We ran LDA on r²SCAN+rVV10 geometries on a freestanding ZrO2 membrane with (110) faces and 8 cation layers, derived from the monoclinic P21/c polymorph (at +3% biaxial strain, bare) (remark: not checked against measurements) and found that its surface energy (mean of both faces, relative to the equally strained crystal) is 1.47 J/m², its energy difference ΔE relative to the undeformed monoclinic (P21/c) bulk crystal is 573.0 meV per cation, its bulk energy change from the unstrained monoclinic (P21/c) phase to the parent crystal at the slab's strain is 103.1 meV per cation and its absolute difference in E_vac between the top and bottom surfaces is 0.00 eV.
When a freestanding HfO2 membrane with (111) faces and 5 cation layers, derived from the monoclinic P21/c polymorph (with 5 H2O taken up on each face per 49 Å² cell) is calculated with r²SCAN+rVV10 (remark: this method missed its lab check), the surface energy (mean of both faces, relative to the crystal and free H2O at 0 K) is -0.44 J/m² and the binding energy per adsorbed H2O relative to the pristine film (negative for favorable binding) is -1.314 eV.
When an isolated slab with 5 metal-atom layers built from bulk antipolar Pbca Hf0.5Zr0.5O2 in the (201) orientation (indexed on a 10.0 × 5.2 × 5.1 Å cell, Hf and Zr in alternate planes, bare) is calculated with r²SCAN+rVV10 (remark: not checked against measurements; it may have no barrier to the lower form; only metastable), the surface energy (mean of both faces) is 1.87 J/m², the E_rel (reference: bulk monoclinic P21/c) is 894.1 meV per cation, the energy relative to the most stable structure found for this film is 10 meV per cation and the absolute difference in E_vac between the top and bottom surfaces is 0.33 eV.
We ran RPBE on rescaled PBEsol geometries on the (2 2 -1)-oriented surface of molybdenum disilicide (C11b structure, unreconstructed, vicinal to (110), lowest-energy edge termination in PBEsol at midway chemical potentials, whose least coordinated atom is Si with 5 neighbours, with 1 more Si atom per period than the crystal and its terraces would have) (remark: not checked against measurements) and found that its surface energy (chemical potentials midway between the pure elements' limits) is 2.04 J/m².
We ran RPBE//rev-vdW-DF2 on the (110) surface of ScSi [Cmcm] (outer planes as cut: Si/Si/Sc/Sc at depths of 0.0/0.6/1.6/2.7 Å, axes: 4.0 × 9.9 × 3.7 Å) (remark: not checked against measurements) and found that its surface energy (at mid-range chemical potentials) is 1.68 J/m².
We ran RPBE//rev-vdW-DF2 on the (012) surface of Ni2Si [Pnma] (outer planes as cut: Si/Si/Ni/Ni at depths of 0.0/0.1/0.4/0.5 Å, axes: 5.0 × 3.7 × 7.0 Å) (remark: not checked against measurements) and found that its surface energy (at mid-range chemical potentials) is 1.71 J/m².
When a free-standing (10-11) film of 8 cation layers cut from hexagonal (P-3m1) La2O3 (indexed on a 3.9 × 3.9 × 6.1 Å cell, bare) is calculated with PBEsol on r²SCAN+rVV10 geometries (remark: not checked against measurements), the surface energy (mean of both faces) is 1.20 J/m², the energy relative to the bulk hexagonal (P-3m1) phase is 255.3 meV per cation and the absolute difference in E_vac between the top and bottom surfaces is 0.01 eV.
When the (211) surface plane of copper dialuminide [#140] (outer planes as cut: Al/Al/Al/Al at depths of 0.0/0.3/0.4/0.7 Å, axes: 6.0 × 6.0 × 4.9 Å) is calculated with RPBE//rev-vdW-DF2 (remark: not checked against measurements), the surface energy (at mid-range chemical potentials) is 0.93 J/m².